Simulation summary

crystal & symmetry & system & functional & remark & result \\
\hline
CaFe2Si2 & I4/mmm & - & r²SCAN + spin-orbit coupling & - & orbital moment of Fe with magnetisation in the [0 1 0.42] direction 0.058 μB; orbital moment of Si with magnetisation in the [0 1 0.42] direction -0.004 μB; iron orbital moment m$_{orb}$ for S ∥ a 0.051 μB; silicon orbital moment m$_{orb}$ for S ∥ a 0.001 μB \\
LaSb3O9 & Cmcm & W on Sb's site, site 8f at 0 0.38 0.59 & r²SCAN with HSE06 band edges & further charges may be stable & donor level (1+/0) above E$_v$ 3.16 eV; donor level (1+/0) below E$_c$ 0.35 eV \\
La$_3$Ba$_4$F$_{17}$ & P1 & $\mathrm{Ba_{La}}$, 1a site (0.34, 0.21, 0.91), most favorable growth conditions for the defect & r²SCAN with HSE06 band edges & further charges may be stable; Its formation energy is below zero at every Fermi level, so either the crystal takes up this defect in bulk, or a competing phase that would limit it isn't listed & energy of defect formation with the Fermi level at the gap centre -1.92 eV \\
LaAuGa3 & I-4m2 & 197Au Mössbauer spectrum & r²SCAN & - & quadrupole splitting (QS) at the Au site -1.93 mm/s; V$_{zz}$(Au) -18.2 ×10²¹ V/m²; η of the EFG at Au 0.00 \\